Calculated properties

When the reaction O-H* + SiMe3(OMe) + NH3 → O-SiMe3* + MeOH + NH3 (first ligand exchange) on α-cristobalite SiO₂(101) with 4.9 Q3 silanols (single Si-OH) per nm² (1.63 nm² surface cell) is calculated with RPBE//r²SCAN+rVV10 (remark: r2SCAN+rVV10 missed its lab check on barriers; a higher saddle may lie on the way; a lower path may exist; the saddle covers only a later part of the step; the saddle covers only part of the step), the barrier for the back reaction of the adsorbed products is 1.29 eV.
When the reaction BH3(g) → BH2* + H* (dissociative adsorption) at the two atoms of one dimer (bare Si and bare Si) on clean Ge(001)-(2×1) surface with Si as the topmost atomic layer (2.56 nm² surface cell) is calculated with RPBE//r²SCAN+rVV10 (remark: r2SCAN+rVV10 missed its lab check on barriers; a higher saddle may lie on the way; the saddle covers only a later part of the step; the saddle covers only part of the step), the reverse activation barrier E_a(rev) is 0.04 eV.
We ran RPBE//r²SCAN+rVV10 on the etch step (*Si)3CH + NF2(g) → (*Si)3C• + NHF2(g) (NF2• taking H) on H-terminated 4H-SiC(0001̄) (one H per surface C atom) (0.98 nm² surface cell) (remark: r2SCAN+rVV10 missed its lab check on barriers; on the hexagonally stacked one of this polytype's two terraces; semilocal DFT tends to lower or remove radicals' barriers; the product is barely a minimum) and found that its transition-state energy relative to the adsorbed products is 0.03 eV.
We ran ωB97M-V//r²SCAN+rVV10 with a CCSD(T) cluster correction on the etch step (*N)2(*NH)Si(NH2) + HF(g) + NH3(g) → (*N)(*NH)SiF(NH2) + *NH + NH3(g) (HF breaking the Si-N back bond (to *N), with NH3 as the proton's relay) on beta-Si₃N₄ (0001) surface bearing 6.0 NH₂ and 6.0 NH per nm² (1.50 nm² surface cell) (remark: r2SCAN+rVV10 missed its lab check on barriers) and found that its E_a,reverse relative to an intermediate is 0.41 eV.
When a dangling bond on an As atom bonded to two Ga and one As, near the interface of Al₂O₃ deposited on the As-terminated GaAs(001) surface (1.6 Å into the GaAs from interface 2, the lower As-terminated (001) face of GaAs against Al2O3, total charge 0, reaction: As• + NH3 → As-NH2 + H) is calculated with r2SCAN meta-GGA (remark: one path at one site in one model; the released atom ends up bonded, not free; an end point may not be fully relaxed; the bonds that change differ from those named; more than one step, with one saddle converged; not checked against measurements), the backward barrier is 1.00 eV.
We ran HSE06 hybrid DFT on an O vacancy close to the o-HfO₂(100)/a-Al₂O₃ heterointerface (0.7 Å into the amorphous Al2O3 from interface 1, total charge +1, reaction: H in the O vacancy → the vacancy + H on a nearby anion) (remark: one path at one site in one model; an end point may not be fully relaxed; the path dips below its end; the products have a lower arrangement; not checked against measurements) and found that its backward barrier is 0.07 eV and its energy change of the reaction (products minus reactants) is 3.46 eV.
We ran RPBE//r²SCAN+rVV10 on the ligand transfer Cl* + Sn(acac)2 → acac* + SnCl(acac), which hands acac to a top Hf atom (originally bonded to 4 O and 3 Cl) on HfO₂(1̄11) (monoclinic, chlorinated surface, 9.2 Cl/nm²) (1.31 nm² surface cell) (remark: r2SCAN+rVV10 missed its lab check on barriers; a far lower form of the product probably exists; a lower path may exist; includes the strain of a crowded layer; the saddle may be that of another motion) and found that its E_a,reverse relative to an intermediate is 2.29 eV.
When the reaction N-H* + SiH2(NEt2)2 → N-SiH2(NEt2)* + HNEt2 (first ligand exchange) on NH-terminated TiN(111) with NH at every N site of the next layer (0.93 nm² surface cell) is calculated with rev-vdW-DF2//r²SCAN+rVV10 (remark: r2SCAN+rVV10 missed its lab check on barriers; a higher saddle may lie on the way; crowded by its periodic images; the by-product is still bonded), the barrier for the back reaction of the adsorbed products is 0.14 eV.
When the reaction MoO2Cl2 → MoO2Cl* + Cl* (dissociative adsorption) on GaN(101̄0) clean surface (0.99 nm² surface cell) is calculated with HSE06-D3(BJ)//r²SCAN+rVV10 (remark: r2SCAN+rVV10 missed its lab check on barriers; a higher saddle may lie on the way; the saddle covers only a later part of the step; the saddle covers only part of the step; the saddle may be that of another motion), the reverse activation barrier E_a(rev) is 0.32 eV.
When the ligand transfer O* + MoF6 → O-MoF5* + F*, which hands F to a top Mg atom (originally bonded to 5 O) on clean MgO(100) surface (1.41 nm² surface cell) is calculated with rev-vdW-DF2//r²SCAN+rVV10 (remark: not checked against measurements; a higher saddle may lie on the way; a lower path may exist; includes a rearrangement of the surface; its electronic state is in doubt; the path was followed in a higher electronic state), the barrier height for the reverse reaction is 0.25 eV.
When an N dangling bond (backed by two Si) near the interface of Si2N2O on Si(001) (0.9 Å into the amorphous Si2N2O from interface 1, total charge +1, reaction: N-H → bare N + H in a nearby bond) is calculated with HISS (remark: one path at one site in one model; the atom ends bonded to another, not bare; an end point may not be fully relaxed; not checked against measurements), the backward barrier is 0.72 eV.
When the etch step *PH2 + *PH → *P + PH3(g) (PH3 forming from PH2 and a neighbouring PH; once the site has reacted with 3 HF) on bare InP(110) (1.47 nm² cell) is calculated with rev-vdW-DF2//r²SCAN+rVV10 (remark: not checked against measurements; a higher saddle may lie on the way; the initial surface may have a lower form; the reference surface relaxed to a lower form; the saddle covers only a later part of the step; the saddle covers only part of the step), the E_TS − E_products(ads) is 0.35 eV.